Computed values

When GaRhAg<sub>2</sub> (space group P4/mmm, #123) is calculated with DFT (r2SCAN), the Ag 4d PDOS at E<sub>F</sub> (states/eV/Ag atom) is 0.024, the Rh 4d PDOS at E<sub>F</sub> (states/eV/Rh atom) is 0.34, the Ga 4s PDOS at E<sub>F</sub> (states/eV/Ga atom) is 0.068 and the Ga 4p PDOS at E<sub>F</sub> (states/eV/Ga atom) is 0.20. When Ga<sub>2</sub>PdLa (space group Cmmm, #65) is calculated with DFT (r2SCAN), the La 5d PDOS at E<sub>F</sub> (states/eV/La atom) is 0.76, the La 4f PDOS at E<sub>F</sub> (states/eV/La atom) is 0.074, the Pd 4d PDOS at E<sub>F</sub> (states/eV/Pd atom) is 0.21, the Ga 4s PDOS at E<sub>F</sub> (states/eV/Ga atom) is 0.023 and the Ga 4p PDOS at E<sub>F</sub> (states/eV/Ga atom) is 0.47. We ran DFT (r2SCAN) on Zr<sub>8</sub>Hf<sub>2</sub>Sc (space group P-1, #2) and found that its Sc 3d PDOS at E<sub>F</sub> (states/eV/Sc atom) is 0.70, its Hf 5d PDOS at E<sub>F</sub> (states/eV/Hf atom) is 0.89 and its Zr 4d PDOS at E<sub>F</sub> (states/eV/Zr atom) is 1.00. When ZnAuTi<sub>2</sub> (space group Pmmm, #47) is calculated with DFT (r2SCAN), the Ti 3d PDOS at E<sub>F</sub> (states/eV/Ti atom) is 0.96, the Au 5d PDOS at E<sub>F</sub> (states/eV/Au atom) is 0.13 and the Zn 3d PDOS at E<sub>F</sub> (states/eV/Zn atom) is 0.018. When La6Ge2Te3S (space group C2/m) is calculated with r²SCAN+rVV10, the S 3p PDOS at E<sub>F</sub> (states/eV/S atom) is 0.032. We ran DFT (r2SCAN) on CoSi (space group C2/m) and found that its Co 3d PDOS at E<sub>F</sub> (states/eV/Co atom) is 0.58 and its Si 3p PDOS at E<sub>F</sub> (states/eV/Si atom) is 0.091. We ran r²SCAN+rVV10 on Y6MnTe2 (space group P-62m) and found that its Y 4d PDOS at E<sub>F</sub> (states/eV/Y atom) is 0.66, its Mn 3d PDOS at E<sub>F</sub> (states/eV/Mn atom) is 0.23, its Te 5s PDOS at E<sub>F</sub> (states/eV/Te atom) is 0.006 and its Te 5p PDOS at E<sub>F</sub> (states/eV/Te atom) is 0.039. We ran DFT (r2SCAN) on Fe<sub>2</sub>Re<sub>3</sub> (space group P4<sub>1</sub>32, #213) and found that its Re 5d PDOS at E<sub>F</sub> (states/eV/Re atom) is 0.71 and its Fe 3d PDOS at E<sub>F</sub> (states/eV/Fe atom) is 0.80. We ran DFT (r2SCAN) on PtRh<sub>2</sub>Ru<sub>3</sub> (space group C2/m, #12) and found that its Ru 4d PDOS at E<sub>F</sub> (states/eV/Ru atom) is 1.01, its Rh 4d PDOS at E<sub>F</sub> (states/eV/Rh atom) is 1.12 and its Pt 5d PDOS at E<sub>F</sub> (states/eV/Pt atom) is 0.68. When SnTiY (space group P4/nmm, #129) is calculated with DFT (r2SCAN), the Y 4d PDOS at E<sub>F</sub> (states/eV/Y atom) is 0.55, the Ti 3d PDOS at E<sub>F</sub> (states/eV/Ti atom) is 0.47, the Sn 5s PDOS at E<sub>F</sub> (states/eV/Sn atom) is 0.002 and the Sn 5p PDOS at E<sub>F</sub> (states/eV/Sn atom) is 0.093. We ran DFT (r2SCAN) on Y<sub>5</sub>LaP<sub>6</sub> (space group C2/m, #12) and found that its La 5d PDOS at E<sub>F</sub> (states/eV/La atom) is 0.073, its La 4f PDOS at E<sub>F</sub> (states/eV/La atom) is 0.019, its Y 4d PDOS at E<sub>F</sub> (states/eV/Y atom) is 0.060 and its P 3p PDOS at E<sub>F</sub> (states/eV/P atom) is 0.065. When Bi<sub>5</sub>Sn<sub>2</sub>Ba<sub>5</sub> (space group C2/m, #12) is calculated with r²SCAN+rVV10, the Ba 5d PDOS at E<sub>F</sub> (states/eV/Ba atom) is 0.25, the Sn 5s PDOS at E<sub>F</sub> (states/eV/Sn atom) is 0.097, the Sn 5p PDOS at E<sub>F</sub> (states/eV/Sn atom) is 0.39, the Bi 6s PDOS at E<sub>F</sub> (states/eV/Bi atom) is 0.032 and the Bi 6p PDOS at E<sub>F</sub> (states/eV/Bi atom) is 0.23. We ran DFT (r2SCAN) on Co<sub>5</sub>NiTe<sub>8</sub> (space group F-43m, #216) and found that its Ni 3d PDOS at E<sub>F</sub> (states/eV/Ni atom) is 0.47, its Co 3d PDOS at E<sub>F</sub> (states/eV/Co atom) is 0.48, its Te 5s PDOS at E<sub>F</sub> (states/eV/Te atom) is 0.008 and its Te 5p PDOS at E<sub>F</sub> (states/eV/Te atom) is 0.26. We ran DFT (r2SCAN) on RhRuScSb (space group F-43m, #216) and found that its Sc 3d PDOS at E<sub>F</sub> (states/eV/Sc atom) is 0.22, its Ru 4d PDOS at E<sub>F</sub> (states/eV/Ru atom) is 0.54, its Rh 4d PDOS at E<sub>F</sub> (states/eV/Rh atom) is 0.37, its Sb 5s PDOS at E<sub>F</sub> (states/eV/Sb atom) is 0.034 and its Sb 5p PDOS at E<sub>F</sub> (states/eV/Sb atom) is 0.27. We ran DFT (r2SCAN) on RhMgLa (space group Pnma, #62) and found that its La 5d PDOS at E<sub>F</sub> (states/eV/La atom) is 0.71, its La 4f PDOS at E<sub>F</sub> (states/eV/La atom) is 0.082 and its Rh 4d PDOS at E<sub>F</sub> (states/eV/Rh atom) is 0.22. When AlFe<sub>2</sub>Ge (space group Fm-3m, #225) is calculated with DFT (r2SCAN), the Fe 3d PDOS at E<sub>F</sub> (states/eV/Fe atom) is 0.92, the Al 3p PDOS at E<sub>F</sub> (states/eV/Al atom) is 0.12, the Ge 4s PDOS at E<sub>F</sub> (states/eV/Ge atom) is 0.004 and the Ge 4p PDOS at E<sub>F</sub> (states/eV/Ge atom) is 0.11. We ran DFT (r2SCAN) on Hf3AgN (space group Cmcm) and found that its Hf 5d PDOS at E<sub>F</sub> (states/eV/Hf atom) is 0.83, its Ag 4d PDOS at E<sub>F</sub> (states/eV/Ag atom) is 0.12 and its N 2p PDOS at E<sub>F</sub> (states/eV/N atom) is 0.046. When SnMo<sub>2</sub>Ti (space group Ama2, #40) is calculated with DFT (r2SCAN), the Ti 3d PDOS at E<sub>F</sub> (states/eV/Ti atom) is 0.54, the Mo 4d PDOS at E<sub>F</sub> (states/eV/Mo atom) is 0.41, the Sn 5s PDOS at E<sub>F</sub> (states/eV/Sn atom) is 0.013 and the Sn 5p PDOS at E<sub>F</sub> (states/eV/Sn atom) is 0.10. We ran DFT (r2SCAN) on MgLa<sub>2</sub>Sr (space group P4mm, #99) and found that its Sr 4d PDOS at E<sub>F</sub> (states/eV/Sr atom) is 0.92, its La 5d PDOS at E<sub>F</sub> (states/eV/La atom) is 1.14 and its La 4f PDOS at E<sub>F</sub> (states/eV/La atom) is 0.097. When Sn<sub>6</sub>InIr<sub>4</sub> (space group I-42m, #121) is calculated with DFT (r2SCAN), the Ir 5d PDOS at E<sub>F</sub> (states/eV/Ir atom) is 0.29, the In 5s PDOS at E<sub>F</sub> (states/eV/In atom) is 0.22, the In 5p PDOS at E<sub>F</sub> (states/eV/In atom) is 0.23, the Sn 5s PDOS at E<sub>F</sub> (states/eV/Sn atom) is 0.042 and the Sn 5p PDOS at E<sub>F</sub> (states/eV/Sn atom) is 0.17. When Co<sub>4</sub>UB<sub>4</sub> (space group P4<sub>2</sub>/nmc, #137) is calculated with DFT (r2SCAN), the U 6d PDOS at E<sub>F</sub> (states/eV/U atom) is 0.21, the U 5f PDOS at E<sub>F</sub> (states/eV/U atom) is 1.15, the Co 3d PDOS at E<sub>F</sub> (states/eV/Co atom) is 0.40 and the B 2p PDOS at E<sub>F</sub> (states/eV/B atom) is 0.13. We ran DFT (r2SCAN) on Y2Fe2Al (space group P4/mbm) and found that its Y 4d PDOS at E<sub>F</sub> (states/eV/Y atom) is 0.54, its Fe 3d PDOS at E<sub>F</sub> (states/eV/Fe atom) is 0.54 and its Al 3p PDOS at E<sub>F</sub> (states/eV/Al atom) is 0.49. When Bi<sub>2</sub>NiCa (space group P4/nmm, #129) is calculated with r²SCAN+rVV10, the Ca 3d PDOS at E<sub>F</sub> (states/eV/Ca atom) is 0.36, the Ni 3d PDOS at E<sub>F</sub> (states/eV/Ni atom) is 0.78, the Bi 6s PDOS at E<sub>F</sub> (states/eV/Bi atom) is 0.025 and the Bi 6p PDOS at E<sub>F</sub> (states/eV/Bi atom) is 0.51. We ran DFT (r2SCAN) on AuCu<sub>2</sub>Mg<sub>3</sub>Y<sub>3</sub> (space group P-62m, #189) and found that its Y 4d PDOS at E<sub>F</sub> (states/eV/Y atom) is 1.39, its Cu 3d PDOS at E<sub>F</sub> (states/eV/Cu atom) is 0.095 and its Au 5d PDOS at E<sub>F</sub> (states/eV/Au atom) is 0.059. We ran DFT (r2SCAN) on Zn<sub>2</sub>Ag<sub>2</sub>Sr<sub>3</sub> (space group C2/m, #12) and found that its Sr 4d PDOS at E<sub>F</sub> (states/eV/Sr atom) is 0.74, its Ag 4d PDOS at E<sub>F</sub> (states/eV/Ag atom) is 0.024 and its Zn 3d PDOS at E<sub>F</sub> (states/eV/Zn atom) is 0.006. We ran DFT (r2SCAN) on NiVZr (space group Imma, #74) and found that its Zr 4d PDOS at E<sub>F</sub> (states/eV/Zr atom) is 1.10, its V 3d PDOS at E<sub>F</sub> (states/eV/V atom) is 1.46 and its Ni 3d PDOS at E<sub>F</sub> (states/eV/Ni atom) is 0.72. We ran DFT (r2SCAN) on Zn<sub>4</sub>Au<sub>2</sub>Cu<sub>5</sub> (space group C2/m, #12) and found that its Cu 3d PDOS at E<sub>F</sub> (states/eV/Cu atom) is 0.089, its Au 5d PDOS at E<sub>F</sub> (states/eV/Au atom) is 0.066 and its Zn 3d PDOS at E<sub>F</sub> (states/eV/Zn atom) is 0.007. We ran DFT (r2SCAN) on Al<sub>7</sub>Cu<sub>2</sub>La<sub>3</sub> (space group R-3m, #166) and found that its La 5d PDOS at E<sub>F</sub> (states/eV/La atom) is 0.79, its La 4f PDOS at E<sub>F</sub> (states/eV/La atom) is 0.077, its Cu 3d PDOS at E<sub>F</sub> (states/eV/Cu atom) is 0.073 and its Al 3p PDOS at E<sub>F</sub> (states/eV/Al atom) is 0.30. When Sc2Co2Zn (space group C2/c) is calculated with DFT (r2SCAN), the Sc 3d PDOS at E<sub>F</sub> (states/eV/Sc atom) is 0.49, the Co 3d PDOS at E<sub>F</sub> (states/eV/Co atom) is 0.51 and the Zn 3d PDOS at E<sub>F</sub> (states/eV/Zn atom) is 0.011. We ran DFT (r2SCAN) on MnMoTaTi (space group F-43m, #216) and found that its Ti 3d PDOS at E<sub>F</sub> (states/eV/Ti atom) is 0.86, its Ta 5d PDOS at E<sub>F</sub> (states/eV/Ta atom) is 0.51, its Mo 4d PDOS at E<sub>F</sub> (states/eV/Mo atom) is 0.48 and its Mn 3d PDOS at E<sub>F</sub> (states/eV/Mn atom) is 1.22. We ran DFT (r2SCAN) on TiVCu4Zn2 (space group P4/mmm) and found that its Ti 3d PDOS at E<sub>F</sub> (states/eV/Ti atom) is 1.12, its V 3d PDOS at E<sub>F</sub> (states/eV/V atom) is 1.21, its Cu 3d PDOS at E<sub>F</sub> (states/eV/Cu atom) is 0.11 and its Zn 3d PDOS at E<sub>F</sub> (states/eV/Zn atom) is 0.009. When AlV<sub>12</sub>Sb<sub>3</sub> (space group Pmmm, #47) is calculated with DFT (r2SCAN), the V 3d PDOS at E<sub>F</sub> (states/eV/V atom) is 1.07, the Al 3p PDOS at E<sub>F</sub> (states/eV/Al atom) is 0.19, the Sb 5s PDOS at E<sub>F</sub> (states/eV/Sb atom) is 0.007 and the Sb 5p PDOS at E<sub>F</sub> (states/eV/Sb atom) is 0.056.